Calculations on the Al–Cr complex (Al_Si–Cr_i) in silicon (C3v-symmetric defect, net charge 0) with PBEsol at r2SCAN's lattice yield a d_min(Al–Si) at the defect (64-atom host supercell, 1 k-point) of 2.358 angstrom.